Simulation summary

gas-phase reaction Hf(OH)3 → Hf(OH)2 + OH by PBE0-D3(BJ) → length of the Hf-O bond to the dissociating ligand before dissociation 1.916 angstrom, total bond order to the leaving ligand (Wiberg-Mayer analysis) 1.03, relaxed bond force constant k_relaxed for the bond that dissociates 347 N/m, Bader charge of the leaving ligand in the reactant -0.71 e, electronic bond dissociation energy without fragment relaxation 545 kJ/mol
gas-phase reaction Hf(NEt2)(OMe)3 → Hf(NEt2)(OMe)2 + OMe by PBE0-D3(BJ) → length of the Hf-O bond to the dissociating ligand before dissociation 1.922 angstrom, total bond order to the leaving ligand (Wiberg-Mayer analysis) 0.95, relaxed bond force constant k_relaxed for the bond that dissociates 379 N/m, Bader charge of the leaving ligand in the reactant -0.68 e, electronic bond dissociation energy without fragment relaxation 506 kJ/mol
the gas-phase reaction HfI(OMe)3 → HfI(OMe)2 + OMe by PBE0-D3(BJ) → length of the Hf-O bond to the dissociating ligand before dissociation 1.894 angstrom, total bond order to the leaving ligand (Wiberg-Mayer analysis) 1.04, relaxed bond force constant k_relaxed for the bond that dissociates 436 N/m, Bader charge of the leaving ligand in the reactant -0.64 e, electronic bond dissociation energy without fragment relaxation 519 kJ/mol
gas-phase reaction Hf(MeCp)(OEt)3 → Hf(MeCp)(OEt)2 + OEt by PBE0-D3(BJ) → length of the Hf-O bond to the dissociating ligand before dissociation 1.929 angstrom, total bond order to the leaving ligand (Wiberg-Mayer analysis) 0.97, relaxed bond force constant k_relaxed for the bond that dissociates 337 N/m, Bader charge of the leaving ligand in the reactant -0.67 e, electronic bond dissociation energy without fragment relaxation 496 kJ/mol
gas-phase reaction HfCl3(OSiMe3) → HfCl3 + OSiMe3 by PBE0-D3(BJ) → length of the Hf-O bond to the dissociating ligand before dissociation 1.871 angstrom, total bond order to the leaving ligand (Wiberg-Mayer analysis) 1.14, relaxed bond force constant k_relaxed for the bond that dissociates 471 N/m, Bader charge of the leaving ligand in the reactant -0.57 e, electronic bond dissociation energy without fragment relaxation 608 kJ/mol